DFT results

According to PBE-D4, H-form Si-substituted ATS-type AlPO₄ has a NH₃ binding energy (BE) of 115 kJ mol⁻¹, a H₂O binding energy (BE) of 57.1 kJ mol⁻¹, a PH₃ binding energy (BE) of 40.3 kJ mol⁻¹ and a limiting pore diameter of 5.8 Å.
At the PBE-D4 level, ATO-GaPO₄ with Sn substitution and a charge-balancing H⁺ shows a NH₃ binding energy (BE) of 106 kJ mol⁻¹, a H₂O binding energy (BE) of 79.8 kJ mol⁻¹, a density ρ of 3.07 g/cc and a limiting pore diameter of 3.7 Å.